Calculated properties

r²SCAN gives O-site Br (Br_O) in monoclinic HfO₂ (O site with Hf coordination number 3 and average bond distance 2.08 Å, supercell moment 1 μB for charge +4, 0 μB for charge +3) (remark: it has rearranged away from the named sites; one charge is never the lowest (negative U); one charge would lose its carrier to a band; such values missed their lab check) an energy of the effective phonon mode at charge +4, 1D configuration coordinate for the +4/+3 transition of 19 meV, a reorganization energy in charge state +3, from the optimized geometry of charge state +4 of 0.94 eV, a S (q = +3, from the q = +4 geometry) of 30, an energy of the effective phonon mode at charge +3, 1D configuration coordinate for the +4/+3 transition of 25 meV and an emission FWHM at 0 K for electron capture in charge state +4 of 0.49 eV.